Computed values

- ferroelectric Pca2_1 Hf0.5Zr0.5O2(001) film sandwiched between O-terminated RuO2(100) electrodes under short-circuit conditions, 8 cation planes thick, ordered alloy, rutile RuO2 strained to fit the film, abrupt single-domain model, polarization counted from cubic fluorite, with 1 O removed for each outermost cation at its top interface, polarized toward the top interface: RPBE on r²SCAN+rVV10 geometries (remark: not checked against measurements; an electrode reconstructed; an energy is sensitive to spin; the reference film became distorted at an interface; includes any change in the interface's reconstruction) energy of the oxygen-poor interface relative to the stoichiometric one (uncorrected, chemical potential set by O2 at 0 K) 2.36 eV per O removed
- zero-bias MIM junction of FE HfO2(111) (Pca2_1) with Ru(0001) on both sides, 6 cation planes thick, hcp Ru strained to fit the film, abrupt single-domain model, polarization counted from cubic fluorite, with 1 O removed for each outermost cation at its top interface, polarized away from the top interface: PBEsol with a finer k-mesh on r²SCAN+rVV10 geometries (remark: not checked against measurements; includes any change in the interface's reconstruction) energy of the oxygen-poor interface relative to the stoichiometric one (uncorrected, chemical potential set by O2 at 0 K) 3.88 eV per O removed
- zero-bias MIM junction of FE HfO2(001) (Pca2_1) with Mo(110) on both sides, 8 cation planes thick, bcc Mo strained to fit the film, abrupt single-domain model, polarization counted from cubic fluorite, with 1/2 O removed for each outermost cation at its top interface, polarized away from the top interface: PBEsol with a finer k-mesh on r²SCAN+rVV10 geometries (remark: not checked against measurements; includes any change in the interface's reconstruction) energy of the oxygen-poor interface relative to the stoichiometric one (uncorrected, chemical potential set by O2 at 0 K) 4.28 eV per O removed
- polar Pca2_1 Hf0.5Zr0.5O2(001) slab between two RuAl(110) electrodes held at the same potential, 8 cation planes thick, ordered alloy, CsCl-type RuAl strained to fit the film, abrupt single-domain model, polarization counted from cubic fluorite, with 1/2 O removed for each outermost cation at its top interface, polarized away from the top interface: LDA on r²SCAN+rVV10 geometries (remark: not checked against measurements; includes any change in the interface's reconstruction) energy of the oxygen-poor interface relative to the stoichiometric one (uncorrected, chemical potential set by O2 at 0 K) 4.07 eV per O removed
- a shorted capacitor of polar (Pca21) Hf0.5Zr0.5O2 (111) between Ir(111) electrodes, 6 cation planes thick, ordered alloy, fcc Ir strained to fit the film, abrupt single-domain model, polarization counted from cubic fluorite, with 1 O removed for each outermost cation at its top interface, polarized toward the top interface: RPBE on r²SCAN+rVV10 geometries (remark: not checked against measurements; includes any change in the interface's reconstruction) energy of the oxygen-poor interface relative to the stoichiometric one (uncorrected, chemical potential set by O2 at 0 K) 2.96 eV per O removed
- metal-ferroelectric-metal stack of (111)-oriented Pca2_1 Hf0.5Zr0.5O2 and Pt(111) electrodes at zero bias, 6 cation planes thick, ordered alloy, fcc Pt strained to fit the film, abrupt single-domain model, polarization counted from cubic fluorite, with 1/2 O removed for each outermost cation at its top interface, polarized toward the top interface: RPBE on r²SCAN+rVV10 geometries (remark: not checked against measurements; an electrode reconstructed; an electrode reconstructed in the reference capacitor; includes any change in the interface's reconstruction) energy of the oxygen-poor interface relative to the stoichiometric one (uncorrected, chemical potential set by O2 at 0 K) 1.97 eV per O removed